* tetragonal Al3As2Sb (I-4m2, no. 119): r2SCAN E_f -0.47 eV/atom
* monoclinic Hf2TaSe4Te2 (C2/m, no. 12): LDA (remark: doubtful: it includes the strain energy of another functional's geometry) E_f -0.91 eV/atom
* hexagonal BaAlSn (P-6m2, no. 187): PET-OMat-S (machine-learned potential) E_f -0.45 eV/atom
* tetragonal CoZn3Te4 (P-42m, no. 111): PET-OMat-S (machine-learned potential) E_f -0.29 eV/atom
* CaHfAu2 (P4/mmm): HSE06 E_f -0.57 eV/atom
* trigonal NaCu3Se2 (P-3m1, no. 164): LDA (remark: doubtful: it relaxed to a cell whose proportions differ from the given one's by over 8%) E_f -0.13 eV/atom
* tetragonal Hg5SSe4 (I4/mmm, no. 139): r2SCAN E_f -0.09 eV/atom
* tetragonal Rb2AsOF5 (I4mm, no. 107): SevenNet-0+D3(BJ) (machine-learned potential) E_f -2.38 eV/atom
* rhombohedral Y4AuZn2Al (R-3m, no. 166): vdW-DF-C09 (remark: doubtful: it includes the strain energy of another functional's geometry) E_f -0.50 eV/atom
* triclinic K3Ga3SeS2Te3 (P1, no. 1): r2SCAN+D3(BJ) E_f -0.95 eV/atom
* cubic CaPt4Ag (F-43m, no. 216): r2SCAN E_f -0.60 eV/atom
* RuPt3 (Cmmm): BEEF-vdW E_f 0.07 eV/atom